- SrLa$_{2}$Ag (P4mm), yttrium atom occupying a strontium lattice site, 1 in 8: r2SCAN substitution energy 0.14 eV